Computed values

Task: estimate the DFT-LDA result for a neutral Sc antisite on the Ag site (Sc_Ag) in ScAgTe2 (R3m, No. 160) (28-atom supercell, referenced to the pure elements) (remark: doubtful: it includes the strain energy of another functional's geometry).
Answer: energy of formation -1.08 eV